First-principles data

| Compound | Space group | System | Theory | Theoretical band gap [eV] | experiment |
|---|---|---|---|---|---|
| rhombohedral Al2InN4Sc | R3m, rhombohedral | (0001) plane strained biaxially by +1.5%, remaining dimensions unchanged | vdW-DF-cx | 1.51 | - |
| hexagonal HfP2 | P6/mmm, hexagonal | - | r²SCAN+SOC | 0.00 | - |
| TiRhPtIn | I-4m2 | - | HSE12s | 0.00 | - |
| hexagonal BMg3N3 | - | at 12 GPa | HSE06 | 2.73 | - |
| trigonal Al3As6Ga2In | P3m1, trigonal | - | PBEsol+SOC | 0.43 | - |
| monoclinic Ca2HfP3SbZr | Pm, monoclinic | biaxially strained by -0.5% in the (001) plane | HSE06 | 0.00 | - |
| rhombohedral Se2Sn | R-3m, rhombohedral | fixed ZrSe2 cell | HSE06 | 0.90 | unstrained Se2Sn (CdI2 type, P-3m1): band gap 1.03 eV (single crystal, 77 K, indirect, forbidden transitions, phonon energy ignored, optical absorption edge) |
| AuBe5-type Cu5Zr | - | - | LDA | 0.00 | - |